Crystal; Case; Theory; Remark; Result
polar orthorhombic (Pca21) HfO2 with Sr on 6.25% of the cation sites and compensating vacancies on 3.12% of the O sites; (111) film at 0% biaxial strain, one quasi-random Hf30Sr2O62 cell; r2SCAN+rVV10; not checked against measurements; "mean static permittivity (at fixed strain) 21.2; static permittivity normal to the film (at fixed strain) 22.0; mean optical permittivity 4.62; static permittivity along the long axis a (at fixed strain) 19.5; static permittivity along b (at fixed strain) 21.6; static permittivity along the polar axis c (at fixed strain) 22.5"
Ca-doped BaZrO3 perovskite (4 Ca replacing Ba per 8 f.u.); one quasi-random cell, stress-free, space group Pm, pseudocubic axes a ≤ b ≤ c, single domain at 0 K and fixed strain; LDA; "the same calculation in r2SCAN+rVV10 missed its lab check; the perovskite cell's tilts and polarity may come from its cation order; the cell is polar, so this may be a frozen ferroelectric's response"; "mean static permittivity 38.2; static permittivity along a 37.3; static permittivity along b 43.3; static permittivity along c 34.1"
tetragonal (P42/nmc) Hf0.5Zr0.5O2 with La on 6.25% of the cation sites and F on 3.12% of the anion sites; stress-free, one quasi-random Hf15Zr15La2O62F2 cell; GGA-PBEsol; the same calculation in r2SCAN+rVV10 missed its lab check; "mean static permittivity (at fixed strain) 57.1; lowest principal static permittivity (at fixed strain) 21.6; middle principal static permittivity (at fixed strain) 68.6; highest principal static permittivity (at fixed strain) 81.1"
monoclinic ZrO2, space group P21/c, doped with lead (9.38% of cation sites) and containing 4.69% compensating oxygen vacancies; fully relaxed, single Zr29Pb3O61 SQS; HSE; -; "mean static permittivity (at fixed strain) 21.5; lowest principal static permittivity (at fixed strain) 18.6; middle principal static permittivity (at fixed strain) 22.7; highest principal static permittivity (at fixed strain) 23.1"
perovskite polymorph of PbTiO3; (001) epilayer, biaxial strain -3%, SG P4mm, pseudocubic a ≤ b, single domain, T = 0 K, const. strain; r2SCAN+rVV10 with PBEsol's Born charges and ε∞; "this method missed its lab check; functionals give different forms of the perovskite cell; the cell is polar, so this may be a frozen ferroelectric's response"; "mean static permittivity 62.7; static permittivity normal to the film 22.7; static permittivity along a 82.7; static permittivity along b 82.7; static permittivity along c 22.7"
Hf0.5Zr0.5O2, polar orthorhombic phase (Pca21); (101) growth plane, -2% biaxial strain, disorder represented by a single quasi-random Hf16Zr16O64 supercell; LDA; not checked against measurements; "mean static permittivity (at fixed strain) 21.7; static permittivity normal to the film (at fixed strain) 22.1; mean optical permittivity 5.35; static permittivity along the long axis a (at fixed strain) 19.6; static permittivity along b (at fixed strain) 22.8; static permittivity along the polar axis c (at fixed strain) 22.8"
monoclinic (P21/c) ZrO2 with Gd on 12.5% of the cation sites and compensating vacancies on 3.12% of the O sites; clamped to the polar phase's (001) plane at 0% biaxial strain, in its own lowest orientation, one quasi-random Zr28Gd4O62 cell; GGA-PBEsol; not checked against measurements; "mean static permittivity (at fixed strain) 20.4; static permittivity normal to the film (at fixed strain, with its long axis along the film's normal and its twofold axis in the film's plane) 17.5; mean optical permittivity 5.16; lowest principal static permittivity (at fixed strain) 17.4; middle principal static permittivity (at fixed strain) 21.5; highest principal static permittivity (at fixed strain) 22.3"
rutile-phase TiO2 containing 1 Ga and 1 Ta in place of Ti atoms per 8 formula units; clamped single-domain crystal at 0 K, lowest-energy atomic arrangement found, optimized at zero stress, space group Cm, referred to ideal rutile axes a ≤ b; r2SCAN+rVV10 with PBEsol's Born charges and ε∞; "this method missed its lab check; the cell is polar, so this may be a frozen ferroelectric's response; undoped rutile TiO2 comes out much too soft"; "mean static permittivity 130; static permittivity along a 144; static permittivity along b 144; static permittivity along c 102"
6.25 cat.% Al + 6.25 cat.% Y co-doped tetragonal HfO2 (P42/nmc) with compensating O vacancies on 3.12% of O sites; fully relaxed, single Hf28Al2Y2O62 SQS; r2SCAN+rVV10; "this method missed its lab check; the tetragonal cell is distorted, and is tetragonal only on average"; "mean static permittivity (at fixed strain) 26.1; lowest principal static permittivity (at fixed strain) 22.4; middle principal static permittivity (at fixed strain) 24.2; highest principal static permittivity (at fixed strain) 31.7"
monoclinic (P21/c) Hf0.5Zr0.5O2 with Co on 6.25% of the cation sites and compensating vacancies on 3.12% of the O sites; stress-free, one quasi-random Hf15Zr15Co2O62 cell; HSE; -; "mean static permittivity (at fixed strain) 17.6; lowest principal static permittivity (at fixed strain) 15.2; middle principal static permittivity (at fixed strain) 18.5; highest principal static permittivity (at fixed strain) 19.3"
Sn-doped t-HfO2 (P42/nmc) with 6.25% cation substitution and 1.56% of O sites vacant, the vacancies left uncompensated; fully relaxed, single Hf30Sn2O63 SQS; r²SCAN; "the same calculation in r2SCAN+rVV10 missed its lab check; the tetragonal cell is distorted, and is tetragonal only on average"; "mean static permittivity (at fixed strain) 41.9; lowest principal static permittivity (at fixed strain) 18.9; middle principal static permittivity (at fixed strain) 47.5; highest principal static permittivity (at fixed strain) 59.3"
rutile cell of 8 TiO2 formula units in which germanium replaces 1 of the titanium atoms; (001) epilayer, in-plane biaxial strain -2%, space group C2/m, rutile prototype axes a ≤ b, monodomain, strain clamped, T = 0 K; LDA; "the same calculation in r2SCAN+rVV10 missed its lab check; undoped rutile TiO2 comes out much too soft"; "mean static permittivity 139; static permittivity normal to the film 127; static permittivity along a 144; static permittivity along b 144; static permittivity along c 127"